Formula, Symmetry, System, measured, Functional, Calculated band gap Eg [eV]
orthorhombic lead zirconate, "Amm2, orthorhombic", sheared by +4.5% between the [100] and [010] axes, -, mBJ, 3.65
monoclinic CoNiSi2, "P2_1/m, monoclinic", -, -, r2SCAN, 0.00
tetragonal Ta3Au5, "P4/mmm, tetragonal", -, -, LDA, 0.00
hexagonal Ge2Si, "P-62m, hexagonal", -, -, r2SCAN, 0.00
HfNi2Sb, Fm-3m, -, -, LDA (VWN), 0.00
TaCo3Al2, P4/mmm, -, -, HISS, 0.00
orthorhombic TiPtGeSi, "Pmn2_1, orthorhombic", -, -, HSE06, 0.00
monoclinic K4NiPdS4, "C2/m, monoclinic", -1.2% (001) biaxial strain, -, optB88-vdW, 0.60
triclinic C10H6Cl2N2S2, "P-1, triclinic", -, -, MGGAC, 3.08
tetragonal La2Ni4CuSi3, "P-4m2, tetragonal", -1.5% (110) biaxial strain, -, HSE06, 0.00
rhombohedral In5P2BiSb2, "R3m, rhombohedral", -, -, HSE06, 0.00
monoclinic Lu6P2SbAs3, "Cm, monoclinic", -, -, PBEsol, 0.00
monoclinic Pd5NiGe4, "Pm, monoclinic", -0.75% uniaxial deformation along [100], -, HSE06, 0.00
In2Al3AsP4, R3m, -, -, HSE06, 1.50
orthorhombic Sc6Ru3Pt2, "Immm, orthorhombic", -, -, r2SCAN, 0.00
Ta2Pd2GeSi, Pmc21, -, -, HSE06, 0.00
chalcopyrite copper gallium telluride, -, -1.5% uniaxial deformation along [100], "unstrained CuGaTe2 (chalcopyrite, I-42d): band gap = 1.23 eV", PBE0, 1.91
tetragonal hafnium titanate, "P-42_1m, tetragonal", +1% (001) biaxial strain, "HfTiO4 (orthorhombic, Pbcn): optical gap = 3.42 eV (nanostructure, nanocrystalline sputtered film, allowed indirect transition, optical transmission)", r2SCAN, 2.66
tetragonal CaCoSb2, "P4/nmm, tetragonal", -, -, LDA+SOC, 0.00
orthorhombic In4SeS, "Amm2, orthorhombic", +0.5% (001) biaxial strain, -, PBEsol, 0.00
tetragonal Zr5MoSi4, "P4/m, tetragonal", -, -, LDA+SOC, 0.00
ZrTiS2, Pmma, -, -, HSE06, 0.00
rhombohedral PbHfS3, "R3c, rhombohedral", -, -, AM05, 1.16
monoclinic Mg2V3O8, "C2/m, monoclinic", -, -, WC, 0.00